formula & symmetry & theory & result \\
\hline
CeDy$_{3}$Na$_{4}$S$_{8}$ & No. 166 & DFT (r2SCAN) & net moment without the 4f moments of Dy 1 μB per formula unit; magnetisation without the 4f moments of Dy 0.031 T \\
CeDy$_{2}$Rb$_{3}$S$_{6}$ & No. 12 & r2SCAN+rVV10 & net moment without the 4f moments of Dy 0.00 μB per formula unit \\